PET-OMat-S (machine-learned potential) predicts that Hg2Zn2SeTe3 (P3m1, no. 156) has a ΔHf of -0.3 eV per atom. PET-OMat-S (machine-learned potential) gives NiCuZn2Se4 (I-42m, no. 121) a ΔHf of -0.4 eV per atom. MACE-MPA-0 (machine-learned potential) gives CoNiCu (I4mm, no. 107) a ΔHf of 0.1 eV per atom. DFT-PBEsol gives Ba2Zn7Ge (P-4m2, no. 115) a ΔHf of -0.2 eV per atom. rVV10 predicts that C10H8BI2N2 (P-1, no. 2) has a ΔHf of -0.2 eV per atom. DFT-r2SCAN predicts that Sn2Zn2SeTe3 (R-3m) has a ΔHf of -0.3 eV per atom. MACE-MPA-0 (machine-learned potential) gives Ba2UCdO6 (Fm-3m, no. 225) a ΔHf of -2.9 eV per atom. rev-vdW-DF2 gives PtNb2Se6 (C2/m, no. 12) a ΔHf of -0.7 eV per atom. MACE-MPA-0 (machine-learned potential) gives TiPt2S3Se3 (R3) (remark: doubtful: it includes the strain energy of another functional's geometry) a ΔHf of -0.6 eV per atom. DFT-HSE06 predicts that SrPdO3 (P63/mmc) has a ΔHf of -1.4 eV per atom. r²SCAN+D4 predicts that C8H6I4 (P-1) has a ΔHf of 0.0 eV per atom. DFT-PBEsol gives HfPdAgAl (P-43m, no. 215) a ΔHf of -0.5 eV per atom. DFT-r2SCAN predicts that Sc4IrNi2Zn (R-3m) has a ΔHf of -0.6 eV per atom. mBEEF gives CoAg (R-3m) (spins ferromagnetic) (remark: doubtful: it includes the strain energy of another functional's geometry) a ΔHf of 0.4 eV per atom. rev-vdW-DF2 gives Sr2SBr2 (R-3m, no. 166) a ΔHf of -2.3 eV per atom. DFT (LDA) predicts that Na2MgGeS4 (I-42m, no. 121) has a ΔHf of -1.1 eV per atom. SevenNet-0 (machine-learned potential) predicts that CdHgSe2 (P3m1, no. 156) has a ΔHf of -0.4 eV per atom. vdW-DF-C09 gives Zr2S2TeSe (Pmc21, no. 26) (remark: doubtful: it includes the strain energy of another functional's geometry) a ΔHf of -1.5 eV per atom. MACE-MPA-0 (machine-learned potential) gives Sr2CdZnO2Se2 (P3m1, no. 156) a ΔHf of -1.8 eV per atom. DFT-r2SCAN predicts that TiAg4Cu5 (P3m1, no. 156) has a ΔHf of 0.1 eV per atom. DFT-r2SCAN predicts that K2PbMnV2O8 (P-3m1, no. 164) has a ΔHf of -2.3 eV per atom. DFT-PBEsol gives Li2OsRuF12 (C2) (remark: doubtful: a missing or small moment may come from starting with too little spin, or none) a ΔHf of -2.0 eV per atom. HSE06+D3(BJ) predicts that W3S4Se2 (P3m1, no. 156) (remark: doubtful: it includes the strain energy of another functional's geometry) has a ΔHf of -0.8 eV per atom. DFT-r2SCAN gives antiperovskite Ti3InN a ΔHf of -1.0 eV per atom. rev-vdW-DF2 predicts that CrSiS3 (R-3, no. 148) (remark: not the ground state) has a ΔHf of -0.7 eV per atom. MACE-MPA-0 (machine-learned potential) predicts that Ti6TaAl5 (P2/m, no. 10) has a ΔHf of -0.3 eV per atom. PET-MAD-S 1.6 (machine-learned potential) predicts that Pb2HgSe2Te (Cm, no. 8) has a ΔHf of -0.4 eV per atom. DFT-PBEsol predicts that Ag2CuSbTe4 (I-4) has a ΔHf of 0.0 eV per atom. r²SCAN+rVV10 gives Sr2BiAsO2Te3 (Cm, no. 8) (remark: doubtful: it includes the strain energy of another functional's geometry) a ΔHf of -1.5 eV per atom. MACE-MPA-0 (machine-learned potential) gives LuBiO3 (R3c, no. 161) a ΔHf of -2.6 eV per atom. DFT (LDA) predicts that In5SbAs4 (I4/mmm, no. 139) has a ΔHf of -0.1 eV per atom. DFT-HSE06 gives InCu5Sn2 (Pmm2, no. 25) (remark: doubtful: it includes the strain energy of another functional's geometry) a ΔHf of 0.0 eV per atom.